DFT results

Crystal; Symmetry; Method; Remark; Maximum zone-center phonon frequency (no LO-TO splitting) [cm-1]
NbV4Pt5; P4/mmm, tetragonal; MACE-MPA-0 (machine-learned potential); without LO-TO splitting; 251
IrNi3CuAl5; P4mm; GGA-PBEsol; without LO-TO splitting; 406
SrCaAu2Ga2; P-3m1, trigonal; GGA-PBEsol; without LO-TO splitting; 208
BaSrF2; R-3m, rhombohedral; GGA-PBEsol; without LO-TO splitting; 281
Ti5Ru; P63/mmc; PET-OMat-S (machine-learned potential); without LO-TO splitting; 362
CoGaGe; F-43m, cubic; PET-OMat-S (machine-learned potential); without LO-TO splitting; 213
Mo2SSe2Te; Cm; PET-OMat-S+D3(BJ) (machine-learned potential); without LO-TO splitting; 399
BaAuGe2; Cmcm, orthorhombic; PET-MAD-S 1.6 (machine-learned potential); without LO-TO splitting; 205
Co3AuSn2; P-3m1, trigonal; MACE-MPA-0 (machine-learned potential); without LO-TO splitting; 195
RbNaTeBr6; P312, trigonal; GGA-PBEsol; without LO-TO splitting; 202
Y2NiN2; I4/mmm, tetragonal; GGA-PBEsol; without LO-TO splitting; 630
Mo2RhNi; Pmmm, orthorhombic; GGA-PBEsol; without LO-TO splitting; 246